Compound & Case & Functional & Remark & Equilibrium charge state with E_F = E_VBM of Si₀.₇₅Ge₀.₂₅ [e] & Equilibrium charge state with E_F at the conduction band edge of Si₀.₇₅Ge₀.₂₅ [e] \\
\hline
Si dangling bond backed by two Si and one O near the SiO₂/Si₀.₇₅Ge₀.₂₅(001) interface, with the Si₀.₇₅Ge₀.₂₅ strained to Si & depth in Si₀.₇₅Ge₀.₂₅ = 0.8 Å, relative to interface 2 & TASK & one site in one model; shallow levels aren't counted & 1 & 0.00 \\